{"compound": "Ga2AsP", "space_group": "P-4m2", "system": "(114) surface", "method": "DFT (r2SCAN)", "ionization energy [eV]": 5.34}
{"compound": "Nb3Co", "space_group": "Pm-3n", "method": "DFT (r2SCAN)", "ΔE_f [eV per atom]": -0.01}
{"compound": "TiBi2H", "space_group": "R3m", "method": "DFT (r2SCAN)", "ħω_p (minimum over directions) [eV]": 0.68, "largest plasma energy ħω_p along any direction [eV]": 6.97, "Drude plasma frequency for E ∥ a [eV]": 6.97, "plasma energy along the b direction [eV]": 6.97, "c-axis plasma frequency [eV]": 0.68, "rms electron velocity at the Fermi level [10⁵ m/s]": 7.57}
{"compound": "PrPd4Sb2", "space_group": "P42/mnm, tetragonal", "method": "DFT (r2SCAN)", "density ρ [g cm⁻³]": 9.74, "decomposition energy (negative if stable) [meV atom⁻¹]": 14, "density of states at the Fermi energy [per eV per atom]": 0.45}
{"compound": "ScSbSe3", "space_group": "R3m", "method": "DD-RSH-CAM with spin-orbit coupling", "calculated minimum direct energy gap less the fundamental gap with the dielectric-dependent range-separated hybrid DD-RSH-CAM [eV]": 0.00}
{"compound": "Zn3MnS4", "space_group": "P3m1", "method": "DFT (r2SCAN)", "wavenumber of the lowest optical phonon at the Γ point [cm^-1]": 52}
{"compound": "TbGa3", "space_group": "P63/mmc, hexagonal", "method": "DFT (r2SCAN)", "λ × mean-squared phonon energy from r2SCAN (SOC correction included, if any) [meV²]": 92, "electron-phonon-coupling-weighted log-average phonon energy [meV]": 14.2}
{"compound": "ScGaO3", "space_group": "C2/m", "method": "DFT (r2SCAN)", "density ρ [g cm⁻³]": 4.59, "decomposition energy (negative if stable) [meV atom⁻¹]": 0, "atomization energy per atom [eV per atom]": 6.05}
{"compound": "La4SbTe7", "space_group": "P-4m2, tetragonal", "method": "DFT (PBEsol)", "shear modulus G [GPa]": 31, "E [GPa]": 79}
{"compound": "ScTa5C5", "space_group": "C2/m, monoclinic", "method": "DFT (r2SCAN)", "ΔE_f [eV per atom]": -0.74}
{"compound": "Sc3Co2In4", "space_group": "P-6", "method": "DFT (r2SCAN)", "density ρ [g cm⁻³]": 6.86, "decomposition energy (negative if stable) [meV atom⁻¹]": 14, "atomization energy per atom [eV per atom]": 3.86, "density of states at the Fermi energy [per eV per atom]": 0.42}
{"compound": "Ti3Ta2C4", "space_group": "C2/m", "method": "the Boltzmann equation for a metal (r2SCAN, scaled by Ziman's formula, with PBEsol's spin-orbit correction)", "ρ_ph(77 K) from Ziman's resistivity formula [micro-ohm cm]": 3.23}